Calculated properties

[WC] trigonal SnTiHfO₆ in P312, no. 149: volume = 11.6 Å³/atom
[SevenNet-l3i5 (machine-learned potential)] tetragonal ZnRuBa₂N in P4/mmm, no. 123 (remark: doubtful: it relaxed to a cell whose proportions differ from the given one's by over 8%): elastic constant C44 = 11.62 GPa, Poisson's ratio (Hill average) = 0.325, longitudinal speed of sound in a polycrystal = 3.713 km/s, transverse speed of sound in a polycrystal = 1.889 km/s, elastic Debye temperature = 213.8 K
[r²SCAN] trigonal Ti₂HfSiC₄ in P3m1, no. 156: energy of formation = -0.34 eV/atom
[PBEsol] monoclinic Na₂RbGd₃S₆ in C2/m, no. 12 (remark: without LO-TO splitting): top optical phonon = 271 cm-1